Computed values

## Cu(100) bearing 0.5 ML of fourfold-hollow Cl in a centred (2×2) arrangement, MoO2Cl2 adsorbed, supercell area 1.01 nm², p_gas = 10 Pa
transition-state theory on r2SCAN+rVV10 results
remark: not checked against measurements
log10(θ) at adsorption-desorption equilibrium for the intact molecule, 250 °C, reactions ignored: -9.1

## TiN (100), bare, Mo(CO)6 adsorbed on a full inhibitor layer of methanesulfonic acid (bound by MeSO3H → CH3SO3* + ½ H2; 5.6 per nm²), less one molecule per cell,, supercell area 1.78 nm², p_gas = 10 Pa
transition-state theory on optB88-vdW//r2SCAN+rVV10 results
remark: not checked against measurements; with estimated vibrations
log10(θ) at adsorption-desorption equilibrium for the intact molecule, 250 °C, reactions ignored: -3.8